Simulation summary

According to r2SCAN on HSE06 geometries, Pt on Al's site in wurtzite AlN in P63mc (charge -1, spin 1, about Cs symmetry, nucleus: N with 4 Al at 1.90 to 1.91 Å, 3.05 Å from the atom with the most spin) (remark: the sign means little, as η is near 1) has a quadrupole coupling eQVzz/h of ¹⁴N of -0.12 MHz.